With revPBE, we obtain for Cu2AlGaO4 in P312 (remark: doubtful) a harmonic average of the effective mass of holes over crystal directions of 3.993 mₑ.

With DFT (PBEsol), we obtain for Ag2Y in Fd-3m (lattice parameters set to Li2Y values) a DOS within ~0.2 eV of EF of 0.850 states/eV per atom.

Calculations on a freestanding sheet of Zr2S3Se (biaxial in-plane strain ε = -0.8%) with GFN1-xTB (tight binding) yield an E(ε) − E(0) of 1.499 meV atom⁻¹ and an average in-plane stress σ2D (+ tensile, − compressive) of -0.792 N/m.

With DFT (PBEsol), we obtain for GaVC2 in P3m1 (+3% uniaxial strain along [0001]) a lattice parameter a of 3.353 angstrom, a c of 9.624 angstrom, a ρ_calc of 5.129 g/cm³, a mean nearest-neighbor separation of 1.932 angstrom, a smallest first-neighbour distance of gallium of 1.978 angstrom and a longest center-to-vertex distance in the Ga coordination polyhedron of 2.074 angstrom.